When CoNiAl2 (P4/mmm) is calculated with MEAM (force field) (remark: doubtful: it relaxed to a cell whose proportions differ from the given one's by over 8%), the cell volume per atom is 12 A^3/atom.